hexagonal Au2La [P6/mmm, no. 191]; r2SCAN meta-GGA; average volume per atom: 24.3 Å^3/atom
trigonal Ga15FeSi16O48 [P31m, no. 157]; r2SCAN meta-GGA (remark: the magnetic order is undecided); site magnetic moment (max.): 3.62 μB; μ_0M_s: 0.06 T; FM stabilisation energy against the most favourable competing order: 0.0 meV per magnetic atom
rhombohedral Mn3TeO6 [R-3, no. 148]; r²SCAN+U; total magnetic moment per atom: 0.00 μB/atom
orthorhombic In2CuSc [Cmcm, no. 63]; r2SCAN meta-GGA; total magnetic moment per atom: 0.00 μB/atom
CeSiO4 [I41/amd]; HSE06 hybrid DFT; calculated minimum direct energy gap: 3.39 eV; mass per unit volume: 5.14 g/cc; ΔE vs. competing phases: 23 meV per atom
orthorhombic ordered MgGe0.5Si0.5N2 [Pmn2_1, no. 31]; DD-r²SCANH with spin-orbit coupling; calculated band gap E_g: 4.89 eV
Ag2Hf(PO4)2 [P-3], start: r²SCAN; GW (G0W0@r²SCAN); calculated band gap E_g: 5.75 eV
Ca3SbN [Pm-3m]; the study of doping limits (r²SCAN, against HSE06's band edges); upper limit of the Fermi level under n-type doping, measured down from the CBM: -1.00 eV; p-type pinning energy relative to the VBM: -0.33 eV; lower of the n-type and p-type doping limits: -1.00 eV
(1 1 1) cubic Ir3Pa surface [Pm-3m, no. 221]; r2SCAN meta-GGA; vacuum work function: 4.35 eV
tetragonal ZnKAs [P4/nmm, no. 129]; r²SCAN+rVV10, harmonic; minimum optical phonon frequency at q = 0 (r2SCAN, imaginary given as negative): 67 1/cm; maximum Γ-point phonon frequency ω_max (r²SCAN, no non-analytic term correction): 220 1/cm; softest cell-doubling zone-boundary phonon in r2SCAN (imaginary frequencies given as negative): 27 1/cm; r2SCAN most negative phonon frequency (0 if no imaginary modes): 0 1/cm; max. phonon freq. (r2SCAN): 227 1/cm; average phonon frequency (r2SCAN): 131 1/cm
monoclinic NaTiO5As [P2_1/c, no. 14]; HSE06 hybrid DFT; calculated minimum direct energy gap: 4.79 eV
monoclinic Cd3Ag8CaSi4Te8Se8 [C2, no. 5]; r²SCAN+rVV10; average volume per atom: 28.2 Å^3/atom
(0001) hexagonal Cu5Si surface [P-62m, no. 189]; RPBE; N adsorption energy (RPBE): 1.15 eV
triclinic W7Sr24AsO48 [P-1, no. 2]; r²SCANh; average volume per atom: 14.1 Å^3/atom
(12-38) rhombohedral InRu4Zr3 surface [R-3m, no. 166]; r2SCAN meta-GGA; γ_surf: 2.42 J/m²
orthorhombic Sc2CuKSe4 [Cmcm, no. 63]; r²SCAN+rVV10; formation energy E_f of the most favorable swap defect between two different elements: 1.93 eV